Simulation summary

Compound  Case  Method  Remark  Result
gaseous Mo(CO)5(CNMe)  name: pentacarbonyl(methyl isocyanide)molybdenum  r²SCAN-D4//ωB97X-D3(BJ)  not checked against measurements  adiabatic IP 7.76 eV
amorphous ternary oxide containing indium and zinc in a mole ratio of 1 to 3  O atom (bonded to 2 In and 2 Zn; 2.90 Å from the defect) at an O vacancy (charge 0; the missing O was bonded to 1 In and 3 Zn; nearest metals Zn at 1.7 Å, Zn at 1.8 Å, In at 2.0 Å, Zn at 2.4 Å and In at 3.3 Å)  r2SCAN  not checked against measurements; a learned potential made the glass; with the core hole its sign may differ  O 1s BE shift (initial state only) vs. mean O BE of the defect-free film 0.06 eV; defect-induced initial-state shift in the O 1s binding energy of the same atom 0.02 eV